DFT results

Formula; Symmetry; Case; Functional; Result
ordered Sn0.5Ge0.5N; R-3m; -; v2-sregTM; density of states within about 0.4 eV of the Fermi level 0.148 states/eV per atom
ordered ZrTe0.5Se0.5; P-1; -; N12; density of states within about 0.4 eV of the Fermi level 0.539 states/eV per atom
GaHf4O8; F-43m; -; DFT (r2SCAN); density of states within about 0.4 eV of the Fermi level 0.228 states/eV per atom
Nb3S4Se4Ti; P3m1; at 1.5 gigapascals; r2SCAN+D3(BJ)-ATM; "density of states within about 0.4 eV of the Fermi level 0.363 states/eV per atom; spin polarisation near the Fermi level -35.98 %; largest spin moment on one atom 0.534 μB"
Cd5S2Se3SnTe; Cm; -; DFT (r2SCAN); density of states within about 0.4 eV of the Fermi level 0.062 states/eV per atom
AuFe2Pd6; Fmmm; alternating spin-up and spin-down (010) planes; DFT (PBEsol); "density of states within about 0.4 eV of the Fermi level 0.903 states/eV per atom; largest spin moment on one atom 3.111 μB; energy relative to the ferromagnetic start 35.12 meV per Fe atom"
Co6PtNi5; Immm; -; mTASK; "density of states within about 0.4 eV of the Fermi level 0.730 states/eV per atom; spin polarisation near the Fermi level -69.21 %; largest spin moment on one atom 2.134 μB"
ordered Si1.5Ge0.5C; Cm; (001)-plane biaxial strain: -1.5%; DFT (LDA); "density of states within about 0.4 eV of the Fermi level 0.137 states/eV per atom; energy relative to the unstrained cell 5.391 meV/atom; mean in-plane stress, positive in tension -4.373 GPa"
MoTe8TiW2; Pmm2; -; DFT (LDA); density of states within about 0.4 eV of the Fermi level 0.465 states/eV per atom
CuMg8Pd2Pt4Zn; P2/m; -; BEEF-vdW; density of states within about 0.4 eV of the Fermi level 0.351 states/eV per atom
AlCoNiSi2; Cm; -; DFT (PBEsol); "density of states within about 0.4 eV of the Fermi level 0.242 states/eV per atom; energy relative to the P2/c order 4.289 meV/atom"
Au3Fe3Mn2Pt4; P2/m; -; DFT (r2SCAN); "density of states within about 0.4 eV of the Fermi level 0.613 states/eV per atom; spin polarisation near the Fermi level -31.95 %; largest spin moment on one atom 4.018 μB"